Crystal & System & Theory & Remark & Result \\
\hline
amorphous InGaZnO4 & O atom (bonded to 1 Ga and 2 Zn at 1.82 to 1.98 Å), defect-free quenched configuration #5 & r2SCAN meta-GGA & such values missed their lab check; a learned potential made the glass & quadrupole coupling C_Q of ¹⁷O 5.23 MHz; field-gradient asymmetry η 0.32 \\
boron incorporated at one Si lattice site 0.5 Å beneath the Si-terminated (112) surface of WSi2 (tetragonal) & - & BEEF-vdW on rescaled rev-vdW-DF2 geometries & the same calculation in rev-vdW-DF2 missed its lab check on pure metals & substitution energy (B taken from gaseous BH3 minus 3/2 H2, Si returned to solid Si) -0.16 eV; segregation energy (from the like site 4.4 Å deep, negative if this site is favored) -0.95 eV \\